Simulation summary

Calculations on IrAl5 (space group I4/mcm) with DFT (PBE) yield a D_calc of 5.37 g/cc, a formation energy ΔEcp relative to the most competing phases of 20 meV/atom, an atomization energy per atom of 4.53 eV atom⁻¹ and a density of states at the Fermi energy of 0.31 per eV per atom.
With DFT (r2SCAN), we obtain for Fe8Ga2C (space group Cmmm) a D_calc of 7.78 g/cc, a formation energy ΔEcp relative to the most competing phases of 100 meV/atom, an atomization energy per atom of 4.60 eV atom⁻¹ and a density of states at the Fermi energy of 0.51 per eV per atom.
With DFT (r2SCAN), we obtain for tetragonal MnSb4Ti (space group I422) a D_calc of 7.49 g/cc, a formation energy ΔEcp relative to the most competing phases of 77 meV/atom, an atomization energy per atom of 3.23 eV atom⁻¹ and a density of states at the Fermi energy of 0.30 per eV per atom.
With DFT (r2SCAN), we obtain for trigonal ClNa2Te2Y (space group P-3m1) a D_calc of 4.07 g/cc, a formation energy ΔEcp relative to the most competing phases of 24 meV/atom and an atomization energy per atom of 3.75 eV atom⁻¹.
Calculations on orthorhombic BaGe2Rh5Sb (space group Cmcm) with DFT (r2SCAN) yield a D_calc of 9.04 g/cc, an atomization energy per atom of 4.99 eV atom⁻¹ and a density of states at the Fermi energy of 0.62 per eV per atom.
Calculations on orthorhombic Br2CsIn (space group Cmcm) with r2SCAN+rVV10 yield a D_calc of 4.67 g/cc and an atomization energy per atom of 2.96 eV atom⁻¹.
With DFT (PBE), we obtain for ScCuSb (space group P63mc) a D_calc of 6.62 g/cc, a formation energy ΔEcp relative to the most competing phases of 102 meV/atom, an atomization energy per atom of 3.98 eV atom⁻¹ and a density of states at the Fermi energy of 0.53 per eV per atom.
With DFT (PBE), we obtain for cubic Os3V (space group Pm-3m) a D_calc of 18.29 g/cc, a formation energy ΔEcp relative to the most competing phases of 60 meV/atom, an atomization energy per atom of 7.71 eV atom⁻¹ and a density of states at the Fermi energy of 1.12 per eV per atom.
Calculations on SrI2 (space group C2/m) with DFT (r2SCAN) yield a D_calc of 3.22 g/cc, a formation energy ΔEcp relative to the most competing phases of 13 meV/atom and an atomization energy per atom of 3.38 eV atom⁻¹. When SrI2 (Pbca) is measured, the density is 4.4 g/cm³ (298 K) and the cohesive energy is 3.23 eV per atom (heats of formation).
With DFT (PBE), we obtain for Sr2CoSbO6 (space group C2/m) a D_calc of 5.84 g/cc, a formation energy ΔEcp relative to the most competing phases of 77 meV/atom and an atomization energy per atom of 4.87 eV atom⁻¹.
With DFT (PBE), we obtain for tetragonal InPd9 (space group P4/m) a D_calc of 11.31 g/cc, a formation energy ΔEcp relative to the most competing phases of 0 meV/atom, an atomization energy per atom of 3.76 eV atom⁻¹ and a density of states at the Fermi energy of 1.46 per eV per atom.
With DFT (r2SCAN), we obtain for orthorhombic ordered Ta0.5Nb0.5CoB2 (space group Pmc21) a D_calc of 9.57 g/cc, an atomization energy per atom of 6.68 eV atom⁻¹ and a density of states at the Fermi energy of 0.34 per eV per atom.